Calculated properties

ωB97X-D3(BJ) gives gaseous BCl2(hmds)⁺ (doublet, cation of: (bis(trimethylsilyl)amino)dichloroborane) a zero-point vibrational energy of 6.460 eV.
ωB97X-D3(BJ) predicts that gaseous Mg(NHMe)(NEtMe)⁻ (doublet, anion of: (ethylmethylamido)(methylamido)magnesium) has a zero-point vibrational energy of 4.391 eV.
ωB97X-D3(BJ) gives gaseous Cu(thd)2⁻ (singlet, anion of: bis(2,2,6,6-tetramethyl-3,5-heptanedionato)copper) a zero-point vibrational energy of 15.354 eV.
ωB97X-D3(BJ) gives gaseous Se(NH2)(NHtBu)⁺ (doublet, cation of: amido(tert-butylamido)selenium) (remark: the ion is at best metastable) a zero-point vibrational energy of 4.507 eV.
ωB97X-D3(BJ) predicts that gaseous Te(NH2)(NEt2) (name: amido(diethylamido)tellurium) has a zero-point vibrational energy of 4.509 eV.
ωB97X-D3(BJ) predicts that gaseous YEt2(OH)⁻ (doublet, rearranged, anion of: diethyl(hydroxo)yttrium) has a zero-point vibrational energy of 3.712 eV.
ωB97X-D3(BJ) predicts that gaseous Y(iPr)Cl2⁻ (doublet, anion of: dichloro(isopropyl)yttrium) has a zero-point vibrational energy of 2.522 eV.
ωB97X-D3(BJ) predicts that gaseous TeMePh (name: methyl(phenyl)tellurium) has a zero-point vibrational energy of 3.498 eV.
ωB97X-D3(BJ) gives gaseous Ru(CO)(tBu-dad)⁺ (doublet, rearranged, cation of: carbonyl(1,4-di-tert-butyl-1,4-diazabutadiene)ruthenium) a zero-point vibrational energy of 8.188 eV.
ωB97X-D3(BJ) predicts that gaseous Sn(OEt)4⁺ (doublet, rearranged, cation of: tetraethoxotin) has a zero-point vibrational energy of 7.651 eV.
ωB97X-D3(BJ) predicts that gaseous InCl2(hmds)⁻ (doublet, anion of: (bis(trimethylsilyl)amido)dichloroindium) has a zero-point vibrational energy of 6.305 eV.
ωB97X-D3(BJ) gives gaseous CoCp(NCMe)⁻ (doublet, anion of: (acetonitrile)(cyclopentadienyl)cobalt) a zero-point vibrational energy of 3.522 eV.
ωB97X-D3(BJ) predicts that gaseous NbCl5(NHMe2)⁻ (doublet, anion of: pentachloro(dimethylamine)niobium) has a zero-point vibrational energy of 2.796 eV.
ωB97X-D3(BJ) gives gaseous LaCl2(OEt) (name: dichloro(ethoxo)lanthanum) a zero-point vibrational energy of 1.954 eV.
ωB97X-D3(BJ) gives gaseous CrO2H(NMe2)⁻ (doublet, anion of: (dimethylamido)hydridodioxochromium) a zero-point vibrational energy of 2.575 eV.
ωB97X-D3(BJ) gives gaseous Co(CO)(NO)(PMe3)⁻ (doublet, anion of: carbonyl(nitrosyl)(trimethylphosphine)cobalt) a zero-point vibrational energy of 3.518 eV.
ωB97X-D3(BJ) predicts that gaseous Pt(CO)3(py)⁻ (doublet, in loosely held pieces, anion of: tricarbonyl(pyridine)platinum) has a zero-point vibrational energy of 3.073 eV.
ωB97X-D3(BJ) gives gaseous Mn(CF3)(CO)4⁻ (doublet, anion of: tetracarbonyl(trifluoromethyl)manganese) a zero-point vibrational energy of 1.277 eV.
ωB97X-D3(BJ) predicts that gaseous RhCp(CO)(thf)⁺ (doublet, cation of: carbonyl(cyclopentadienyl)(tetrahydrofuran)rhodium) has a zero-point vibrational energy of 5.814 eV.
ωB97X-D3(BJ) predicts that gaseous Nb(O)H(OiPr)2⁺ (doublet, rearranged, cation of: hydridodiisopropoxooxoniobium) has a zero-point vibrational energy of 5.732 eV.
ωB97X-D3(BJ) gives gaseous HfCl3(hmds)⁺ (doublet, cation of: (bis(trimethylsilyl)amido)trichlorohafnium) a zero-point vibrational energy of 6.361 eV.
ωB97X-D3(BJ) gives gaseous Mn(SiH3)(CO)4⁺ (doublet, rearranged, cation of: tetracarbonyl(silyl)manganese) a zero-point vibrational energy of 1.675 eV.
ωB97X-D3(BJ) gives gaseous GaMe2(PH3)⁻ (singlet, in loosely held pieces, anion of: dimethyl(phosphine)gallium) a zero-point vibrational energy of 2.524 eV.
ωB97X-D3(BJ) predicts that gaseous Ge(OH)(iPr-amd) (name: (N,N'-diisopropylacetamidinato)(hydroxo)germanium) has a zero-point vibrational energy of 7.063 eV.